When substitutional manganese in α-Ge (at the measured lattice, charge -1, spin 2, about Cs symmetry, nucleus: Ge with 4 Ge at 2.43 to 2.46 Å, 4.02 Å from the atom with the most spin, mean of 2 alike) is calculated with HSE (remark: the isotropic part lacks core polarization), the principal ⁷³Ge hyperfine value (smallest in size) is -3.03 MHz, the principal ⁷³Ge hyperfine value (middle in size) is -3.10 MHz and the principal ⁷³Ge hyperfine value (largest in size) is -3.43 MHz.